According to r2SCAN+rVV10//rev-vdW-DF2, the reaction Ru(Me-amd)2(CO)* → Ru(Me-amd)(CO)* + Me-amd* on Ru/Si-terminated CsCl-type RuSi(110) (Me-amd: N,N'-dimethylacetamidinate) (remark: this method puts whole depositions too far uphill) has an energy of reaction with all species adsorbed separately of -0.27 eV. At the HSE06 (partly with r2SCAN force constants) + T-matrix and Boltzmann transport level, interstitial Mg in zinc-blende GaAs (F-43m) (charge +2, no free-carrier scattering) (remark: the same calculation in r2SCAN missed its lab check on dopants that give free carriers; the defect's scattering is probably a little low) shows a critical defect density nc for a 10% loss of lattice thermal conductivity (LTC) at 300 K of 1.9e+19 per cm³ and a critical defect density nc for a 50% loss of lattice thermal conductivity (LTC) at 300 K of 3.5e+20 per cm³. According to r2SCAN+rVV10, a free-standing (101) film of 8 cation layers cut from polar orthorhombic (Pca21) ZrO2 (polar axis c, with 1 × (OH⁻ added on the positive face and H⁺ added on the negative face) per 37 Å² cell) (remark: not checked against measurements) has a bulk-normalized polar displacement at the slab center (component along the bulk polarization) of 112 %, a magnitude of the lateral cation–anion polar displacement at the film's mid-thickness of 0.224 Å and an out-of-plane cation displacement relative to the anions at the slab centre (towards the positive face) of 0.234 Å. According to binary-encounter-Bethe (BEB) theory on Hartree-Fock orbitals with an ωB97M-V threshold, gaseous CBrI (name: bromoiodomethylene) (remark: not checked against measurements) has a maximum total ionisation cross section by electron impact of 10.8 Å² and an electron energy at the peak of the ionisation cross section of 60 eV.